{"formula": "bare Mo(110)", "case": "reaction Ru(tmm)(CO)3 → C7H5O3Ru* + H* (by C-H scission; Ru(tmm)(CO)3 = tricarbonyl(trimethylenemethane)ruthenium) at a full inhibitor layer of aniline (bound by aniline → C6H6N* + ½ H2; 2.6 per nm²), 1.54 nm² cell, gas at 10 Pa", "xc": "transition-state theory on optB88-vdW//r2SCAN+rVV10", "remark": "not checked against measurements; assumes that the H is carried off; the inhibitors move aside, over an unknown barrier; with estimated vibrations", "base-10 logarithm of the per-site net rate in s⁻¹ at 150 °C, assuming no competing reactions": -25.7, "base-10 logarithm of the per-site net rate in s⁻¹ at 250 °C, assuming no competing reactions": -21.4, "base-10 logarithm of the per-site net rate in s⁻¹ at 350 °C, assuming no competing reactions": -18.4}
{"formula": "amorphous Ta2O5 with 4.7 OH per nm²", "case": "reaction O-[C4H12NSi]* + MoCl5 → O-MoCl4* + [C4H12NSi]Cl at a full inhibitor layer of bis(dimethylamino)dimethylsilane (bound by SiMe2(NMe2)2 + H* → SiC4H12N* + C2H7N; 3.1 per nm²), less one molecule per cell,, 1.27 nm² cell, gas at 10 Pa", "xc": "transition-state theory on HSE06-D3(BJ)//r2SCAN+rVV10", "remark": "not checked against measurements; an unconfirmed saddle; one patch of a glass that a learned potential made; other bonds change too; the adsorbed precursor is ionized, so this holds only at about one per cell; the slab has a lower form; with estimated vibrations", "base-10 logarithm of the per-site net rate in s⁻¹ at 250 °C, assuming no competing reactions": -6.7, "base-10 logarithm of the per-site net rate in s⁻¹ at 400 °C, assuming no competing reactions": -5.5, "base-10 logarithm of the per-site net rate in s⁻¹ at 550 °C, assuming no competing reactions": -4.7}
{"formula": "bare TiN(100)", "case": "reaction Zr(NMe2)4 → C8H23N4Zr* + H* (by C-H scission, on the surface's metal atoms; Zr(NMe2)4 = tetrakis(dimethylamido)zirconium) at a full inhibitor layer of acetic acid (bound by AcOH → C2H3O2* + ½ H2; 5.6 per nm²), 1.78 nm² cell, gas at 10 Pa", "xc": "transition-state theory on rev-vdW-DF2//r2SCAN+rVV10", "remark": "not checked against measurements; from a constrained structure, not a true saddle; its electronic state is in doubt; the final products' energy is unknown; with estimated vibrations", "base-10 logarithm of the per-site net rate in s⁻¹ at 150 °C, assuming no competing reactions": -39.6, "base-10 logarithm of the per-site net rate in s⁻¹ at 250 °C, assuming no competing reactions": -33.5, "base-10 logarithm of the per-site net rate in s⁻¹ at 350 °C, assuming no competing reactions": -29.4}
{"formula": "amorphous SiO2 with 4.1 OH per nm²", "case": "reaction O-H* + Hf(MeCp)2Me(OMe) → O-Hf(MeCp)2Me* + MeOH (Hf(MeCp)2Me(OMe) = methoxo(methyl)bis(methylcyclopentadienyl)hafnium) at a full inhibitor layer of trimethoxy(propyl)silane (bound by Si(nPr)(OMe)3 + H* → SiC5H13O2* + CH4O; 2.8 per nm²), 1.45 nm² cell, gas at 10 Pa", "xc": "transition-state theory on optB88-vdW//r2SCAN+rVV10", "remark": "not checked against measurements; from a constrained structure, not a true saddle; one patch of a glass that a learned potential made; the final products' energy is unknown; the slab has a lower form; with estimated vibrations", "base-10 logarithm of the per-site net rate in s⁻¹ at 150 °C, assuming no competing reactions": -46.7, "base-10 logarithm of the per-site net rate in s⁻¹ at 250 °C, assuming no competing reactions": -38.7, "base-10 logarithm of the per-site net rate in s⁻¹ at 350 °C, assuming no competing reactions": -33.3}